Computed values

With r2SCAN molecular dynamics, we obtain for the recoil ejection of Cl from the surface of initially bare cubic TaN(100), then modified (added Cl: 1.3 per nm²) (kick along the outward normal to the Cl atom, which has 1 Cl-Ta bond to the surface and is outermost, 0.77 nm² cell at 0 K) (remark: not checked against measurements; the fragment may still share charge with the slab where its flight was stopped) a minimum recoil energy for ejection of 4.53 eV and a threshold recoil energy / frozen-atom removal energy of 0.97.